At the r²SCAN+rVV10 level, the scandium impurity occupying the titanium site at a head-to-tail 90° domain wall parallel to (101) in the tetragonal phase of PbTiO$_{3}$ (-1 charge state, defect on the (0.5, 0.5, 0.5) site of the nonpolar parent phase's unit cell, one defect for every 89 Å² of wall) (remark: not checked against measurements; the periodic cell distorts the wall's potential step; uncorrected for its images' field, which can attract the wall; a lower bound) shows an overall DW propagation barrier across the defect site (easier direction) of 0.178 eV and an overall energy barrier for the domain wall to pass the defect, harder direction of 0.178 eV.

At the r²SCAN+rVV10 level, the reaction Si-OH + HF → Si-F + H2O of one molecule with one Si-OH bond in amorphous SiO2 with one OH group to six Si (modelled as Si36O75H6) (at one 1.61 Å bond picked as typical, with the attacked Si bonded to 4 O, and the leaving O to 1 H and 1 Si at an angle of 127° to the bond) (remark: the glass is a bond-switching model) shows a calculated band gap at Γ of the host cell before the molecule is added of 6.13 eV, a calculated E$_{g}$(Γ) of the cell in the reactant complex of 6.10 eV and a calculated E$_{g}$(Γ) of the product cell of 6.13 eV.

At the RPBE ΔSCF on r²SCAN+rVV10 geometries level, a surface Al atom (bonded to 6 Ni and 3 Al, and to O of the adsorbate; 0.1 Å above the adsorbate-free surface's top heavy atom) beside intact adsorbed COS on bare, unpassivated (110) NiAl (coverage = 1.08/nm2) (remark: its lab check passed, but had no case like this; at best metastable, as a reacted form is lower) shows an aluminum 2p3/2 core-electron binding energy shift (ΔCEBE) from the same level in the substrate of 0.53 eV.

At the r²SCAN-D4//ωB97X-D3(BJ) level, the gas-phase reaction HCl + cyclo[CH2SiH2CH2SiH2] → CH3SiH2CH2SiH2Cl (second reactant: a molecular model of a carbosilane ring of two Si; surface modeled: a low-k organosilicate) (remark: not checked against measurements) shows a H(products) − H(reactants) at 298 K of -178.0 kJ mol⁻¹.

At the LDA level, wurtzite AlN with Zn on 8.33% of the cation sites and Si on 8.33% of the cation sites ((0001) film at +2% biaxial strain, one quasi-random Al40Zn4Si4N48 cell) (remark: the same calculation in r2SCAN+rVV10 missed its lab check) shows a high-frequency dielectric constant perpendicular to the c axis of 4.66 and an optical dielectric constant along the c-axis of 4.87.

At the HSE06 level, a Cu-for-Ga substitution in corundum-type gallium oxide (μ$_{i}$ = μ$_{i}$(pure element) for every species) (remark: not checked against measurements) shows a ΔE$_{f}$(q = -2) with the Fermi energy at the VBM of 10.92 eV.

According to B2GP-PLYP-D3(BJ)//ωB97X-D3(BJ), SnFBr$_{3}$ → SnFBr$_{2}$ + Br (gas phase) (remark: not checked against measurements) has a ΔE$_{diss}$(0 K) of 2.96 eV.

According to optB88-vdW//r²SCAN+rVV10, the reaction Ru(EtCp)(NC4H4) → Ru(EtCp)* + NC4H4* (Ru(EtCp)(NC4H4) = (ethylcyclopentadienyl)(pyrrolyl)ruthenium) on clean W(110) (in-plane cell area 1.13 nm²) (remark: r2SCAN+rVV10 missed its lab check on barriers; a higher saddle may lie on the way; crowded by its periodic images; the adsorbed molecule has a nearly broken bond) has an activation energy from the adsorbed state of 1.06 eV.